formula, system, method, remark, lowest-energy charge state with the Fermi level at the valence-band maximum of orthorhombic Hf0.5Zr0.5O2 [e], lowest-formation-energy charge state at the CBM of orthorhombic Hf0.5Zr0.5O2 [e]
an O vacancy with added 2 H near the interface of orthorhombic Hf0.5Zr0.5O2(100) on amorphous SiO2, 1.8 Å into the orthorhombic Hf0.5Zr0.5O2 from interface 1, HSE06 hybrid DFT, one site in one model; shallow levels aren't counted; the passivant doesn't stay bonded at the defect; the defect moves or rebonds away from this site, 4, -2